| Crystal | Symmetry | System | Theory | Remark | Result |
|---|---|---|---|---|---|
| stannite Cu₂CdSiTe₄ | I4̄2m, no. 121 | temperature: 300 | r2SCAN | - | r2SCAN Boltzmann-transport lattice thermal conductivity κl along the best-conducting direction at 300 K 5.29 W/mK; average lattice thermal conductivity κL at 300 K without isotope scattering (Boltzmann transport equation, r2SCAN) 4.98 W/mK; τ_4ph⁻¹/τ_tot⁻¹ for heat-carrying modes (r2SCAN-BTE, T = 300 K) 16.6 %; phonon mean free path at 50% cumulative lattice thermal conductivity at 300 K (BTE, r2SCAN) 105.7 nm; κph,a (300 K, r2SCAN BTE) 5.29 W/mK; lattice contribution to the thermal conductivity along b at 300 K (Boltzmann transport, r2SCAN meta-GGA) 5.29 W/mK |
| Cu2ZnSnTeSe3 | P1 | temperature: 300 | r2SCAN | - | r2SCAN Boltzmann-transport lattice thermal conductivity κl along the best-conducting direction at 300 K 6.37 W/mK; average lattice thermal conductivity κL at 300 K without isotope scattering (Boltzmann transport equation, r2SCAN) 6.11 W/mK; four-phonon contribution to the total scattering rate of heat-carrying phonons at 300 K (r2SCAN) 13.2 %; phonon mean free path at 50% cumulative lattice thermal conductivity at 300 K (BTE, r2SCAN) 142.2 nm; κph,a (300 K, r2SCAN BTE) 6.07 W/mK; lattice contribution to the thermal conductivity along b at 300 K (Boltzmann transport, r2SCAN meta-GGA) 5.94 W/mK |
| cristobalite-type boron phosphate | - | - | r2SCAN | - | r2SCAN Boltzmann-transport lattice thermal conductivity κl along the best-conducting direction at 300 K 54.68 W/mK |
| BaCa₂P₂ | P3̄m1, no. 164 | - | r²SCAN+rVV10 | - | r2SCAN Boltzmann-transport lattice thermal conductivity κl along the best-conducting direction at 300 K 4.55 W/mK |
| BiGa₂Se₄ | P4/nnc, no. 126 | - | r²SCAN+rVV10 | - | r2SCAN Boltzmann-transport lattice thermal conductivity κl along the best-conducting direction at 300 K 4.71 W/mK |
| NbBr₂Cl₂ | Immm, no. 71 | - | r²SCAN+rVV10 | - | r2SCAN Boltzmann-transport lattice thermal conductivity κl along the best-conducting direction at 300 K 4.58 W/mK |
| AgMg₂AlTe₄ | I4̄2m, no. 121 | - | r2SCAN | - | r2SCAN Boltzmann-transport lattice thermal conductivity κl along the best-conducting direction at 300 K 2.92 W/mK |
| RbCuHfSe₃ | Cmcm, no. 63 | temperature: 300 | r2SCAN | - | r2SCAN Boltzmann-transport lattice thermal conductivity κl along the best-conducting direction at 300 K 2.30 W/mK; average lattice thermal conductivity κL at 300 K without isotope scattering (Boltzmann transport equation, r2SCAN) 1.58 W/mK; τ_4ph⁻¹/τ_tot⁻¹ for heat-carrying modes (r2SCAN-BTE, T = 300 K) 16.5 %; phonon mean free path at 50% cumulative lattice thermal conductivity at 300 K (BTE, r2SCAN) 11.9 nm; κph,a (300 K, r2SCAN BTE) 2.30 W/mK; lattice contribution to the thermal conductivity along b at 300 K (Boltzmann transport, r2SCAN meta-GGA) 0.52 W/mK |
| SrGeSe2 | Pmc21 | - | r²SCAN+rVV10 | - | r2SCAN Boltzmann-transport lattice thermal conductivity κl along the best-conducting direction at 300 K 3.02 W/mK |
| SrLaTa₂O₃N₃ | P1, no. 1 | - | r2SCAN | - | r2SCAN Boltzmann-transport lattice thermal conductivity κl along the best-conducting direction at 300 K 2.96 W/mK |
| SrBi₂O₄ | C2/m, no. 12 | - | r²SCAN+rVV10 | - | r2SCAN Boltzmann-transport lattice thermal conductivity κl along the best-conducting direction at 300 K 4.94 W/mK |
| LuAgTe₂ | P3m1, no. 156 | - | r2SCAN | - | r2SCAN Boltzmann-transport lattice thermal conductivity κl along the best-conducting direction at 300 K 0.92 W/mK |
| NiVO4 | C2/c | temperature: 300 | r2SCAN | without scattering by spins | r2SCAN Boltzmann-transport lattice thermal conductivity κl along the best-conducting direction at 300 K 15.20 W/mK; average lattice thermal conductivity κL at 300 K without isotope scattering (Boltzmann transport equation, r2SCAN) 11.85 W/mK; κph,a (300 K, r2SCAN BTE) 14.17 W/mK; lattice contribution to the thermal conductivity along b at 300 K (Boltzmann transport, r2SCAN meta-GGA) 11.39 W/mK; lattice thermal conductivity κL in the c direction at 300 K from the phonon BTE with the r2SCAN functional 9.48 W/mK |
| CaAsP2 | P-1 | - | r2SCAN | - | r2SCAN Boltzmann-transport lattice thermal conductivity κl along the best-conducting direction at 300 K 5.08 W/mK; r2SCAN isotope effect P = (κ_pure − κ_nat)/κ_nat on the lattice thermal conductivity at 300 K 0.36 % |
| MgCd3Se4 | P-43m | - | r²SCAN+rVV10 | - | r2SCAN Boltzmann-transport lattice thermal conductivity κl along the best-conducting direction at 300 K 4.73 W/mK |
| Ag₂BeSnS₄ | I4̄2m, no. 121 | - | r2SCAN | - | r2SCAN Boltzmann-transport lattice thermal conductivity κl along the best-conducting direction at 300 K 1.30 W/mK |
| LaBiSe | P4/nmm, no. 129 | temperature: 300, grain: 20 | r2SCAN | without scattering by electrons | r2SCAN Boltzmann-transport lattice thermal conductivity κl along the best-conducting direction at 300 K 5.33 W/mK; average lattice thermal conductivity κL at 300 K without isotope scattering (Boltzmann transport equation, r2SCAN) 3.97 W/mK; κph,a (300 K, r2SCAN BTE) 1.41 W/mK; lattice contribution to the thermal conductivity along b at 300 K (Boltzmann transport, r2SCAN meta-GGA) 5.33 W/mK; lattice thermal conductivity κL in the c direction at 300 K from the phonon BTE with the r2SCAN functional 5.06 W/mK |
| Cs2HfTe3O12 | R-3m | - | r2SCAN | - | r2SCAN Boltzmann-transport lattice thermal conductivity κl along the best-conducting direction at 300 K 5.08 W/mK |
| Mg₂Si₂As₃P | C2, no. 5 | - | r2SCAN | - | r2SCAN Boltzmann-transport lattice thermal conductivity κl along the best-conducting direction at 300 K 18.30 W/mK |
| NaSnN | P6₃mc, no. 186 | - | r²SCAN+rVV10 | - | r2SCAN Boltzmann-transport lattice thermal conductivity κl along the best-conducting direction at 300 K 21.30 W/mK |
| Li2GeO3 | Cmc21 | - | r2SCAN | - | r2SCAN Boltzmann-transport lattice thermal conductivity κl along the best-conducting direction at 300 K 17.20 W/mK |
| SrGeTeO6 | P312 | - | r2SCAN | - | r2SCAN Boltzmann-transport lattice thermal conductivity κl along the best-conducting direction at 300 K 12.30 W/mK |
| MgHgTe₂ | I4̄2d, no. 122 | temperature: 300 | r²SCAN+rVV10 | - | r2SCAN Boltzmann-transport lattice thermal conductivity κl along the best-conducting direction at 300 K 0.71 W/mK; average lattice thermal conductivity κL at 300 K without isotope scattering (Boltzmann transport equation, r2SCAN) 0.70 W/mK; τ_4ph⁻¹/τ_tot⁻¹ for heat-carrying modes (r2SCAN-BTE, T = 300 K) 33.4 %; phonon mean free path at 50% cumulative lattice thermal conductivity at 300 K (BTE, r2SCAN) 25.5 nm; κph,a (300 K, r2SCAN BTE) 0.70 W/mK; lattice contribution to the thermal conductivity along b at 300 K (Boltzmann transport, r2SCAN meta-GGA) 0.70 W/mK |
| Si₂BP | I4̄2d, no. 122 | - | r2SCAN | - | r2SCAN Boltzmann-transport lattice thermal conductivity κl along the best-conducting direction at 300 K 164.79 W/mK |